Calculated properties

PBE+D3(BJ) gives Hf2ZrS4Se2 [C2/m] a hole mass (harmonic mean over directions) of 0.388 m_e. GGA-PBEsol predicts that CSiO4 [P321] has a hole mass (harmonic mean over directions) of 1.730 m_e.